We ran r2SCAN+rVV10 shifted to the HSE06 gap on Se₃Sn₂Sr in Pmc2₁ and found that its static index of refraction (electronic only) is 3.42, its electronic part of the relative permittivity (ε_el) is 11.7, its index of refraction at 589 nm is 4.25, its zero-frequency electronic birefringence Δn(0) is 0.213, its birefringence value (Δn) at λ = 589 nm is 0.593 and its threshold energy for direct absorption of 1 per micrometer is 1.19 eV.
When F₁₂Mg₃SnTl₄ in Im3̄m is calculated with r2SCAN, the splitting of the top two valence bands is 1.30 eV.
We ran r2SCAN on Ag₂GaIn in R3m and found that its cell volume per atom is 18.9 Å³ per atom.
When Ta5Cr4Ru in P4/mmm is calculated with r2SCAN, the ε″ (interband, 3 eV) is 24 and the ε″ (interband, 5 eV) is 14.
When B19 TiPt in Pmma is calculated with r2SCAN, the mean Ti Bader volume is 9.6 Å^3 and the mean Pt Bader volume is 21.3 Å^3.
We ran r2SCAN+U+rVV10 shifted to the HSE06 gap on VI₂·2H₂O in P1̄ and found that its static index of refraction (electronic only) is 1.86, its electronic part of the relative permittivity (ε_el) is 3.45, its index of refraction at 589 nm is 1.90, its zero-frequency electronic birefringence Δn(0) is 0.145, its birefringence value (Δn) at λ = 589 nm is 0.162 and its Abbe coefficient is 28.
When Ag₆Fr₄S₅ in P31m is calculated with r2SCAN+rVV10, the calculated E_g is 2.48 eV.
When Ag₂Hf in I4/mmm is calculated with r2SCAN, the magnitude of the spin contribution to the hafnium magnetic moment in the presence of SOC is 0.19 Bohr magnetons and the total spin moment M_spin with spin–orbit coupling (SOC) is 0.34 μB per formula unit.
We ran r2SCAN+U on BaCo₃O₁₄P₄ in P2₁/c and found that its antiferromagnetic transition temperature is 10 K, its mean-field ordering temperature is 15 K, its Weiss temperature is -3.0 K, its energy span of the magnon dispersion is 3.8 meV, its maximum magnon velocity is 0.94 km s⁻¹ and its slowest spin-wave velocity v_sw is 0.55 km s⁻¹.
When La2MgAg3Sn4 in P-4m2 is calculated with r2SCAN, the plasma energy ħω_p is 3.76 eV, the rms band velocity at the Fermi level is 7.00 ×10⁵ m/s, the resistivity–mean free path product (ρλ) is 27.6 ×10⁻¹⁶ Ω m², the ħω_p,min is 1.53 eV, the maximum Drude plasma frequency is 4.47 eV and the ρ_0λ along the best axis is 20.2 ×10⁻¹⁶ Ω m².
We ran HSE06 on AgLaS₃Sr in Pnma and found that its calculated minimum direct band gap is 2.57 eV and its calculated E_g (with SOC) is 2.55 eV.
When NaS₂Tl in R3̄m is calculated with r2SCAN, the r2SCAN E_g w/o SOC is 1.05 eV.